Compound; Symmetry; Functional; Remark; Result; lab value
Tm₃O₃(BO₃); P2₁/m; PBE; 4f levels left out; calculated electronic band gap 3.47 eV; -
BaSrMn3As4; Amm2; r2SCAN; -; calculated electronic band gap 0.17 eV; -
AgFeOBr2; C2/c; r²SCAN+U+rVV10; -; "highest magnetic moment on any atom 3.72 μB; volume magnetization μ0M 0.00 T; energetic preference for ferromagnetism over the lowest-lying alternative ordering -141 meV per magnetic atom"; -
ScPtAs; Pnma; PBE; -; magnetization M 0.00 μ_B/atom; -
HfTaIr; P4/nmm; PBE; -; atomic volume 18.8 Å3/atom; -
K₃TaSe₆; P1; r2SCAN; -; formation energy -1.02 eV per atom; -
ThPdAl; P6̄2m; r2SCAN; -; atomic volume 21.4 Å3/atom; -
Na₂UO₄; Cmmm; r2SCAN; -; formation energy -2.76 eV per atom; Na2UO4 (phase not stated): formation enthalpy -1862 kJ/mol (298 K)
LuRh₃B₂; P6/mmm; r2SCAN; -; magnetization M 0.00 μ_B/atom; -
MgH(BH4); I212121; r2SCAN; -; atomic volume 15.7 Å3/atom; -
CoZn; P4/mmm; r2SCAN; -; "highest magnetic moment on any atom 1.49 μB; volume magnetization μ0M 0.67 T; magnitude of the spin polarisation P at the Fermi energy 1 %; energetic preference for ferromagnetism over the lowest-lying alternative ordering 27.8 meV per magnetic atom"; -
Te₃O₈; C2; r2SCAN; -; "crystallographic density Dx 5.80 g cm⁻³; cohesive energy Ec 3.65 eV per atom"; -